| Compound | Case | Method | Remark | Result |
|---|---|---|---|---|
| otherwise H-terminated Si(001)-(2×1) | reaction SiH2CH3* + H* → SiH2* + CH4(g) (elimination from an adsorbed fragment; the group's CH3 leaves with the other site's H) at the two atoms of one dimer (Ge-SiH2CH3 and Ge-H), A = 2.36 nm² per surface cell | RPBE//r2SCAN+rVV10 | not checked against measurements | activation barrier 2.47 eV |
| β-Si3N4(0001) with 6.0 NH2 and 6.0 NH per nm² | reaction N-H* + N-SiH(NMe2)2* → (N)2SiH(NMe2)* + HNMe2 (later ligand exchange; following N-H* + SiH(NMe2)3 → N-SiH(NMe2)2* + HNMe2; the grafted Si is bonded to one NH of the surface), 1.50 nm² cell | ωB97M-V//r2SCAN+rVV10 | r2SCAN+rVV10 missed its lab check on barriers; a lower path may exist; may be largely strain | activation barrier 2.38 eV; reverse barrier (from an intermediate) 1.34 eV; overall barrier (largest rise from any state to a later one, desorption included) 2.38 eV |
| low-cristobalite SiO2(101) carrying 4.9 single silanol (≡Si–OH) sites per nm² | etch step (*O)2SiF2 + CH3F(g) → (*O)SiF3 + *OCH3 (CH3F breaking the Si-O back bond; once the site has reacted with 1 HF), simulation cell of 1.63 nm² | HSE06-D3(BJ)//r2SCAN+rVV10 | r2SCAN+rVV10 missed its lab check on barriers | activation barrier (from the adsorbed state) 2.82 eV; transition-state energy (relative to the separated reactants) 2.41 eV; reverse barrier 2.61 eV |
| a-HfO2 slab with 6.7 surface OH per nm² | reaction O-H* + Hf(OtBu)4 → O-Hf(OtBu)3* + tBuOH (Hf(OtBu)4 = tetrakis(tert-butoxo)hafnium) at a full inhibitor layer of bis(dimethylamino)dimethylsilane (bound by SiMe2(NMe2)2 + H* → SiC4H12N* + C2H7N; 1.7 per nm²), A = 1.19 nm² per cell | r2SCAN+rVV10 | not checked against measurements; a higher saddle may lie on the way; a surface atom is drawn up, over an unknown barrier; an unconfirmed saddle; crowded by its periodic images; one patch of a glass that a learned potential made | activation barrier (from the adsorbed state) 1.76 eV |
| otherwise hydrogen-covered germanium (110) surface | reaction SiH3* → SiH* + H2(g) (elimination from an adsorbed fragment; the group's H leaves with one of its own H atoms) at two bonded surface atoms (Ge-SiH3 and Ge-H), A = 1.36 nm² per surface cell | r2SCAN+rVV10 | not checked against measurements; the saddle covers only part of the step | activation barrier 2.15 eV; reverse barrier (from the adsorbed products) 0.25 eV |
| clean Si(111)-2×2 with adatoms | reaction BH3(g) → BH2* + H* (dissociative adsorption; BH2 goes to the Si rest atom and H to the Si adatom) at an adatom and the nearest rest atom (bare Si and bare Si), 1.54 nm² cell | rev-vdW-DF2//r2SCAN+rVV10 | r2SCAN+rVV10 missed its lab check on barriers | activation barrier (from the adsorbed state) 0.66 eV; transition-state energy (relative to the separated reactants) -0.86 eV; reverse barrier 0.64 eV |
| bare (100) face of TiN | reaction Mo(PhEt)2 → C16H19Mo* + H* (by C-H scission, on the surface's metal atoms; Mo(PhEt)2 = bis(ethylbenzene)molybdenum) at a full inhibitor layer of pyridine (bound by pyridine → C5H4N* + ½ H2; 4.5 per nm²), less one molecule per cell,, A = 1.78 nm² per cell | optB88-vdW//r2SCAN+rVV10 | not checked against measurements; an unconfirmed saddle | activation barrier (from the adsorbed state) 2.18 eV |
| bare ruthenium(0001) | reaction MeSH → CH3S* + H* (by C-H scission; MeSH = methanethiol), A = 1.01 nm² per cell | optB88-vdW//r2SCAN+rVV10 | r2SCAN+rVV10 missed its lab check on barriers | activation barrier (from the adsorbed state) 0.72 eV; transition-state energy (relative to the separated reactants) -0.75 eV |
| bare tungsten(110) | reaction MoCl5 → MoCl5* (between the inhibitors) at a full inhibitor layer of ethanol (bound by EtOH → C2H5O* + ½ H2; 6.7 per nm²), A = 1.48 nm² per cell | optB88-vdW//r2SCAN+rVV10 | not checked against measurements; the adsorbed precursor is ionized, so this holds only at about one per cell; the inhibitors move aside, over an unknown barrier; the top may be a constrained point on the way into the layer | activation barrier (from the adsorbed state) 1.75 eV |
| fluorinated α-Al2O3 (0001) surface with an F coverage of 10.2 nm⁻² | ligand transfer F* + Si(CH3)4 → CH3* + SiF(CH3)3, which hands CH3 to a top Al atom (originally bonded to 2 O and 2 F), surface area of 1.37 nm² per cell | r2SCAN+rVV10 | this method missed its lab check on barriers; a higher saddle may lie on the way; the starting site has a lower form | activation barrier (from the adsorbed state) 1.03 eV; transition-state energy (relative to the separated reactants) 0.68 eV; reverse barrier (from the adsorbed products) 1.44 eV; overall barrier (largest rise from any state to a later one, desorption included) 1.03 eV |
| hydroxylated monoclinic ZrO2(-111) facet bearing 4.5 bridging OH groups per square nanometer | reaction O-H* + MoO2Cl2 → O-MoOCl2(OH)*, A = 1.33 nm² per cell | r2SCAN+rVV10 | this method missed its lab check on barriers; includes a rearrangement of the surface | activation barrier (from the adsorbed state) 1.21 eV |
| Au(111) + 7.7 F nm⁻² (terrace) | etch step *AuF2 + *F → AuF3(g) (the Au is an adatom, and takes F from the terrace), surface area of 1.16 nm² per cell | rev-vdW-DF2//r2SCAN+rVV10 | not checked against measurements; a higher saddle may lie on the way; a lower path may exist; a structure isn't fully relaxed | activation barrier 0.65 eV; reverse barrier (from the adsorbed products) 0.37 eV |
| clean (111) surface of Cu | reaction MoO2Cl2 → MoO2Cl* + Cl* (dissociative adsorption), A = 0.88 nm² per surface cell | rev-vdW-DF2//r2SCAN+rVV10 | r2SCAN+rVV10 missed its lab check on barriers; a barrierless path may exist; a higher saddle may lie on the way; the saddle covers only a later part of the step | activation barrier (from the start of the path) 0.28 eV; transition-state energy (relative to the separated reactants) -0.86 eV; reverse barrier 0.30 eV; overall barrier (largest rise from any state to a later one) 0.28 eV |